Computed values

One triplet O2 molecule in amorphous SiO2 with one OH group to six Si (modelled as Si36O75H6) (at one cell's lowest site, centred 3.2 Å from the nearest atom of the undisturbed glass, closest contact O to O 3.13 Å, at rest) was studied in r2SCAN+rVV10 (remark: the glass is a bond-switching model; the search can miss sites where the gas takes an electron or reacts), where its largest harmonic wavenumber of the guest species with the host immobilized equals 1630 cm⁻¹, its rigid-host harmonic frequency ω of guest mode 2 (in descending order of frequency) equals 90 cm⁻¹, its 3rd highest harmonic frequency from the guest-only partial Hessian equals 70 cm⁻¹, its harmonic wavenumber ν̃ of the 4th highest guest mode in a rigid glass matrix equals 60 cm⁻¹, its harmonic wavenumber ν̃ of the 5th highest guest mode in a rigid glass matrix equals 40 cm⁻¹ and its harmonic wavenumber ν̃ of the 6th highest guest mode in a rigid glass matrix equals 30 cm⁻¹.
One Ne atom in bond-switch-generated a-SiO2 of normal density (lowest-energy interstitial site of one cell, centre 2.83 Å from the nearest pristine host atom, shortest contact with the host Ne···O 2.85 Å, static configuration) was studied in r2SCAN+rVV10 (remark: the glass is a bond-switching model), where its largest harmonic wavenumber of the guest species with the host immobilized equals 90 cm⁻¹, its rigid-host harmonic frequency ω of guest mode 2 (in descending order of frequency) equals 50 cm⁻¹ and its 3rd highest harmonic frequency from the guest-only partial Hessian equals 40 cm⁻¹.